Calculated properties

crystal, symmetry, system, method, remark, result
CuAlSiSe4, I-4, -, HSE06, without LO-TO splitting, top optical phonon 428 cm⁻¹
cubic LiNi7 intermetallic, Fm-3m, -, r²SCAN, -, volume 10.4 Å³ per atom
tetragonal Nb4CuIn intermetallic, I422, -, SCAN, -, density of states within about 0.4 eV of the Fermi level 0.867 states/eV per atom
triclinic Sc4Al3GaO12 (scandium aluminum gallium oxide), P-1, -, r2SCAN+rVV10, -, calculated band gap 5.24 eV
cubic Cu3AsS4, P-43m, under biaxial strain of +1% in the (111) plane, GGA-PBEsol, -, lowest optical phonon at the zone centre (negative if imaginary) 80.07 cm⁻¹
La10MgCd, I4/mmm, -, r²SCAN, -, volume 35.0 Å³ per atom
ScNbO4, I41/a, on the lattice of YNbO4, HSE06, -, mean distance to the nearest neighbour 1.947 Å; mean distance from the Sc site to its 8 nearest neighbours 2.335 Å
rhombohedral BaSeSO6, R3, -, LDA, -, hole mass (harmonic mean over directions) 1.974 m_e; highest zone-centre vibration of the computed cell 1229 cm⁻¹; energy of mixing from BaS2O6 and BaSe2O6 in the R3 structure 6.042 meV/atom